Simulation summary

Compound & System & Method & Remark & Result \\
\hline
vacancy on an O site with F incorporated, near the interface of SiO$_{2}$ on Si(001) (structure model 3) & located in Si, interface 1 at a distance of 0.3 Å & r2SCAN & one site in one model; not checked against measurements & binding energy (positive if bound) relative to a free F atom (charge 0 before and after) 4.44 eV; binding energy (positive if bound) relative to a free F atom (Fermi level at the VBM of Si) 5.13 eV; binding energy (positive if bound) relative to a free F atom (Fermi level at mid-gap of Si) 4.75 eV; binding energy (positive if bound) relative to a free F atom (Fermi level at the CBM of Si) 4.52 eV \\
the reaction CH3OH* → CH3O* + H* on Al/Ru-terminated RuAl(110) & - & harmonic transition-state theory on r2SCAN+rVV10//rev-vdW-DF2 & the same calculation in rev-vdW-DF2 missed its lab check on barriers; the slab's lower magnetic state isn't used & log10 of the forward rate constant in s⁻¹ (200 °C) 8.8; log10 of the forward rate constant in s⁻¹ (300 °C) 9.6; log10 of the forward rate constant in s⁻¹ (400 °C) 10.2; log10 of the backward rate constant in s⁻¹ (300 °C, per site at unit coverages) -0.2; log10 of the reaction probability per collision from the gas (300 °C) -0.2 \\
gas-phase oxidative addition Rh(EtCp)(CO) + CH4 → RhH(EtCp)(CH3)(CO) & - & r2SCAN-D4//ωB97X-D3(BJ) & the same calculation in ωB97M-V missed its lab check on transition metals' reaction enthalpies & reaction enthalpy at 298 K -88.0 kJ/mol \\
In-Zn-O in the amorphous phase (In:Zn at. ratio 1:3) & Zn atom (bonded to 4 O; 2.98 Å from the defect) at an O vacancy holding one H (charge +1; as H on metal; the missing O was bonded to 1 In and 3 Zn; nearest metals Zn at 1.8 Å, Zn at 2.0 Å, In at 2.4 Å, Zn at 2.5 Å and Zn at 3.0 Å) & r2SCAN & such values missed their lab check; a learned potential made the glass & quadrupole coupling C_Q of ⁶⁷Zn -17.8 MHz; field-gradient asymmetry η 0.57 \\